Formula, Symmetry, System, Functional, Remark, Result
Ru2Mn4SiGe, "P-4m2, no. 115", -, rev-vdW-DF2, doubtful, "near-Fermi-level density of states (DOS, window half-width ≈ 0.4 eV) 0.513 states/eV per atom; maximum spin magnetic moment on a single atom 2.596 μB"
GaIn2Sb3, "P3m1, no. 156", "neutral vacancy on the In sublattice (V_In) (site 1 of 2), 24 atoms/cell", PBEsol, doubtful, "near-Fermi-level density of states (DOS, window half-width ≈ 0.4 eV) 0.343 states/eV per atom"
Heusler InCu2Sc, "Fm-3m, no. 225", "Al substitutional on In (Al_In), site fraction 1/8", PBE, -, "near-Fermi-level density of states (DOS, window half-width ≈ 0.4 eV) 0.372 states/eV per atom"
zirconium carbosulfide MAX phase, -, "neutral vacancy on the Zr sublattice (V_Zr), 32 atoms/cell", PBE, -, "near-Fermi-level density of states (DOS, window half-width ≈ 0.4 eV) 0.259 states/eV per atom"
Si3GeSn2, "P3m1, no. 156", -, r2SCAN, doubtful, "near-Fermi-level density of states (DOS, window half-width ≈ 0.4 eV) 0.195 states/eV per atom"
Al8Cu2RhTi, "P422, no. 89", "neutral vacancy on the Al sublattice (V_Al), 24 atoms/cell", PBEsol, -, "near-Fermi-level density of states (DOS, window half-width ≈ 0.4 eV) 0.467 states/eV per atom"
CdZn3Te4, "Pm-3m, no. 221", -, PBE, -, "near-Fermi-level density of states (DOS, window half-width ≈ 0.4 eV) 0.404 states/eV per atom"
nickel monosilicide, "Pmmn, no. 59", "neutral vacancy on the Si sublattice (V_Si), 32 atoms/cell", r2SCAN, -, "near-Fermi-level density of states (DOS, window half-width ≈ 0.4 eV) 0.209 states/eV per atom"
SnSi5Ge5C, "Pm, no. 6", "neutral Ge self-interstitial (Ge_i), 24 atoms/cell", GFN1-xTB (tight binding), -, "near-Fermi-level density of states (DOS, window half-width ≈ 0.4 eV) 0.192 states/eV per atom"
LaRu3Si2, P6/mmm, "Ga substituting for Si, 25% Ga", PBEsol, -, "near-Fermi-level density of states (DOS, window half-width ≈ 0.4 eV) 0.907 states/eV per atom"
PdNiPt2Fe2, "P1, no. 1", -, r2SCAN, -, "near-Fermi-level density of states (DOS, window half-width ≈ 0.4 eV) 0.733 states/eV per atom; spin polarisation of the electronic states near the Fermi level -57.30 %; maximum spin magnetic moment on a single atom 3.326 μB"
Ti2ZnSn, Pmmm, "neutral Zn vacancy, 32-atom cell", PBEsol, -, "near-Fermi-level density of states (DOS, window half-width ≈ 0.4 eV) 0.831 states/eV per atom"
ZrHfCN, "R3m, no. 160", "W substitutional on Zr (W_Zr), site fraction 1/7", r2SCAN, -, "near-Fermi-level density of states (DOS, window half-width ≈ 0.4 eV) 0.220 states/eV per atom"
Si4C3Ge, "P-4m2, no. 115", "neutral vacancy on the Ge sublattice (V_Ge), 32 atoms/cell", PBE, -, "near-Fermi-level density of states (DOS, window half-width ≈ 0.4 eV) 0.144 states/eV per atom"
Pt2SSe3, "Pm, no. 6", -, rev-vdW-DF2, -, "near-Fermi-level density of states (DOS, window half-width ≈ 0.4 eV) 0.269 states/eV per atom"
PbSi2Ge3, "P3m1, no. 156", "neutral Ge self-interstitial (Ge_i), 24 atoms/cell", PBE, -, "near-Fermi-level density of states (DOS, window half-width ≈ 0.4 eV) 0.217 states/eV per atom"